First-principles data

* monoclinic CsTaCl6 (C2/c), gap: HSE06, wavelength: 589, thickness: 500: r2SCAN with independent particles and HSE06's gap difference in optical absorption threshold between polarizations 0.04 eV, abs. coeff. (589 nm) 0.00 per μm, photovoltaic efficiency limit for an absorber thickness of 500 nm 0.0 %, ion-clamped dielectric constant within the independent-particle approximation (IPA) 3.68, Abbe coefficient 16.6
* tetragonal K5ScS4 (I-4): r2SCAN+rVV10 magnetic moment 0.00 μB/atom
* orthorhombic Mn12F23 (Imm2): r2SCAN+rVV10 crystallographic density Dx 4.00 g/cm³, decomposition energy (negative if stable) 46 meV/atom, E_coh 4.59 eV per atom
* CrSbO3 (R3c): r2SCAN+rVV10 average volume per atom 12.2 Å^3/atom
* Lu2Y3P4 (R-3m): r2SCAN+rVV10 calculated band gap Eg 0.00 eV
* hexagonal Ti2Cd7B2 (P-6m2): r²SCAN bulk modulus B0 62 GPa
* tetragonal Mn4SnTe2 (P4/nmm): r2SCAN+rVV10 max. atomic moment 4.22 Bohr magnetons, saturation magnetisation μ_0M_s 0.00 T, energy change from FM to the most stable non-FM ordering -275 meV per magnetic atom
* hexagonal Cr3Mn4C3 (P6_3mc), spin-restricted: PBE calculated band gap Eg 0.00 eV
* tetragonal Y4Ir (P4/nbm): PBE calculated band gap Eg 0.00 eV
* tetragonal LuFe2P2 (I4/mmm): r²SCAN bulk modulus B0 181 GPa
* orthorhombic NbS (Pnma), spin-restricted: r²SCAN shear modulus 79 GPa, modulus of elasticity 197 GPa
* orthorhombic EuTh2As2 (Pnma): r²SCAN calculated band gap Eg 0.00 eV